{"compound": "methylated amorphous SiO2 (a model of SiOCH), with 2.8 Si-CH3 and 1.4 OH per nm²", "system": "reaction O-H* + Ru(tmm)(CO)3 → O-Ru(CO)3(tmm·H)* (Ru(tmm)(CO)3 = tricarbonyl(trimethylenemethane)ruthenium) at a full inhibitor layer of butyltrihydroxysilane (bound by Si(nBu)(OH)3 → SiC4H11O3* + H*; 2.8 per nm²), 1.45 nm² cell, gas at 10 Pa", "method": "transition-state theory on optB88-vdW//r2SCAN+rVV10", "remark": "not checked against measurements; from a constrained structure, not a true saddle; one patch of a glass that a learned potential made; the product can fall back, so it assumes a further step that takes 1 s; the slab may have a lower form; the true top may be higher; with estimated vibrations", "log10 of the net rate per site in s⁻¹, ignoring competing reactions (150 °C)": -22.5, "log10 of the net rate per site in s⁻¹, ignoring competing reactions (250 °C)": -20.9, "log10 of the net rate per site in s⁻¹, ignoring competing reactions (350 °C)": -19.7}